Calculated properties

| crystal | space group | case | method | remark | result |
|---|---|---|---|---|---|
| T′-phase La2CuO4 | - | Br_{O} (4-fold site), doped with 12.5% bromine | PBEsol | - | average DOS within approximately ±0.4 eV of the Fermi level 0.249 states/eV per atom |
| In2BiO5 | C2/c | Cl substituting for O (next to 2 Bi and 2 In), 1 in 20 | r²SCAN | doubtful: the average over energy may be far from the value at the Fermi level itself, and can even change the other way | average DOS within approximately ±0.4 eV of the Fermi level 0.173 states/eV per atom |
| rocksalt YSe | - | As_{Se}, site fraction 1/27 | HSE06 | - | average DOS within approximately ±0.4 eV of the Fermi level 0.383 states/eV per atom |
| CaMgAg5 | I-4m2 | - | LDA | - | average DOS within approximately ±0.4 eV of the Fermi level 0.366 states/eV per atom |
| Pd2SnTe3Se3 | Cm | neutral H_{i}, cell size N_atoms = 27 | HSE06 | - | average DOS within approximately ±0.4 eV of the Fermi level 0.350 states/eV per atom |
| PbTe3 | P4/nmm | - | LDA | - | average DOS within approximately ±0.4 eV of the Fermi level 0.515 states/eV per atom |
| La3CoSn | Pm-3m | Ir_{Co}, site fraction 1/8 | HSE06 | - | average DOS within approximately ±0.4 eV of the Fermi level 0.509 states/eV per atom |
| TiIr7 | Fm-3m | Au_{Ir} (next to 10 Ir and 2 Ti), site fraction 1/28 | LDA | - | average DOS within approximately ±0.4 eV of the Fermi level 0.769 states/eV per atom |
| La2CoAl8 | Cmmm | - | LDA | - | average DOS within approximately ±0.4 eV of the Fermi level 0.366 states/eV per atom |
| La8CuSn2 | P-1 | - | BEEF-vdW | - | average DOS within approximately ±0.4 eV of the Fermi level 1.267 states/eV per atom |
| Zr4GaSb | P4/mcc | Zn_{Ga}, site fraction 1/4 | HSE06 | - | average DOS within approximately ±0.4 eV of the Fermi level 0.560 states/eV per atom |
| SrAg8Ga4 | P-1 | - | OFR2 | - | average DOS within approximately ±0.4 eV of the Fermi level 0.303 states/eV per atom |
| La2YRh4Sb3 | P-4m2 | - | r2SCAN+D3(BJ) | - | average DOS within approximately ±0.4 eV of the Fermi level 0.689 states/eV per atom |
| Y7Rh3 | P6_3mc | Zr_{Y} (site 1 of 3), site fraction 1/28 | r2SCAN+SOC | - | average DOS within approximately ±0.4 eV of the Fermi level 1.057 states/eV per atom |
| Ti3Cu6Al | Amm2 | - | PBEsol | - | average DOS within approximately ±0.4 eV of the Fermi level 0.656 states/eV per atom; spin polarisation near the Fermi level 2.79 %; largest on-site spin moment 0.382 μ_B |
| MoIr7 | Fm-3m | - | r2SCAN-L | - | average DOS within approximately ±0.4 eV of the Fermi level 0.819 states/eV per atom |
| TiVWSi6 | P2 | neutral Vac_{Ti}, cell size N_atoms = 36 | r²SCAN | - | average DOS within approximately ±0.4 eV of the Fermi level 0.315 states/eV per atom |
| RhIr8 | I4/mmm | - | PBEsol | doubtful | average DOS within approximately ±0.4 eV of the Fermi level 0.966 states/eV per atom |
| AgIn | P6/mmm | neutral Ag_{In} (site 1 of 2), cell size N_atoms = 36 | r2SCAN+D3(BJ)-ATM | - | average DOS within approximately ±0.4 eV of the Fermi level 0.333 states/eV per atom |
| BaCuZnAl | R3m | - | HSE06 | - | average DOS within approximately ±0.4 eV of the Fermi level 0.449 states/eV per atom |
| La2AgGa10 | C2/m | - | TM | - | average DOS within approximately ±0.4 eV of the Fermi level 0.299 states/eV per atom |
| Ti8C4O3 | C2/m | neutral V_{C} (site 3 of 3), cell size N_atoms = 30 | PBEsol | - | average DOS within approximately ±0.4 eV of the Fermi level 0.464 states/eV per atom |
| ZrFeCo4 | F-43m | - | r2SCAN+rVV10 | doubtful: the average over energy may be far from the value at the Fermi level itself, and can even change the other way | average DOS within approximately ±0.4 eV of the Fermi level 0.914 states/eV per atom; spin polarisation near the Fermi level -56.97 % |
| Ru2NiCuAl4 | Pmmm | - | r²SCAN | - | average DOS within approximately ±0.4 eV of the Fermi level 0.272 states/eV per atom |